- Pt3Zn in I4/mmm, No. 139: OFR2 density of states within about 0.2 eV of the Fermi level 1.143 states/eV per atom, mean Fermi velocity 2.589 10⁵ m/s
- NbAgCo4 in F-43m, No. 216: HSE06 density of states within about 0.2 eV of the Fermi level 0.596 states/eV per atom, spin polarisation near the Fermi level -52.42 %, largest spin moment on one atom 2.025 μB
- Ba2PI in R3m, No. 160: PBEsol hole mass (harmonic mean over directions) 1.787 m_e, shear modulus (Hill average) 13.95 GPa, Young's modulus (Hill average) 35.86 GPa, elastic constant C11 46.13 GPa, elastic constant C12 19.66 GPa
- TaNb2RuN4 in P3m1, No. 156: HSE06 density of states within about 0.2 eV of the Fermi level 0.342 states/eV per atom
- Bi2Ti4O11 in C2/m, +1% biaxial strain in the (001) plane: HSE06 longest distance from Bi to its first shell of neighbours 2.457 Å, strain normal to the (001) plane -0.904 %
- Ca2SnSiAs4 in I-4, No. 82: r2SCAN hole mass (harmonic mean over directions) 0.361 m_e
- CsInO2 in R-3m, No. 166: PBEsol+D3 volume 16.5 Å³ per atom
- Ta3Rh in Fm-3m, No. 225: r2SCAN energy of formation -0.23 eV per atom
- V5Si in Cmmm, No. 65: PBEsol (remark: without LO-TO splitting) top optical phonon 393 cm⁻¹
- VReP2 in P-3m1: HSE06 volume 13.2 Å³ per atom
- Ba3Hf2PbO9 in P-3m1, No. 164: HSE06 volume 14.8 Å³ per atom
- Zr2RuIn in P4/mmm: PET-OMAD-S (machine-learned potential) lowest optical phonon at the zone centre (negative if imaginary) 89.31 cm⁻¹
- Ni6SiAs in P4/mmm, No. 123: HSE06 calculated band gap 0.00 eV
- SnPbTe2 in R-3m, No. 166: r2SCAN density 7.178 g/cm³, mean distance to the nearest neighbour 3.210 Å, lattice constant a 4.562 Å, lattice constant c 22.38 Å, mean distance from the Sn site to its 6 nearest neighbours 3.193 Å
- Mg3BN3 in P4/mmm, No. 123, ε = +2.4% along [001], all other strain components zero: PBEsol energy relative to the unstrained cell 4.823 meV/atom, uniaxial stress, positive in tension 6.094 GPa
- Zr2Cu2Ag2InAl in P-4m2, No. 115: optB88-vdW density of states within about 0.2 eV of the Fermi level 0.364 states/eV per atom
- Zr2AgAuZn2 in P-6m2, No. 187, at a pressure of 5 GPa: rVV10 density of states within about 0.2 eV of the Fermi level 0.536 states/eV per atom
- AuPd4 in I4/mmm: optB88-vdW calculated band gap 0.00 eV
- Zr2Nb4C3 in P-3m1, No. 164: HSE06 calculated band gap 0.00 eV
- FrRb2TaO4 in I-42m, No. 121, -2% equibiaxial strain in (001): r2SCAN lowest optical phonon at the zone centre (negative if imaginary) -39.56 cm⁻¹, mean electronic relative permittivity 2.723, long-wavelength refractive index (mean over directions) 1.650, birefringence (extraordinary less ordinary index) -0.014
- Zr5Al in Cmmm: PBEsol elastic Debye temperature 285.5 K
- Sr6SnS8 in Fm-3m, No. 225, at the lattice parameters of Ca6SnS8: r2SCAN calculated band gap 1.38 eV
- Mg4Rh3Cu in R-3m, No. 166: HSEsol calculated band gap 0.00 eV
- MgCd2Se2Te in Cm, No. 8: LDA calculated smallest direct gap 0.735 eV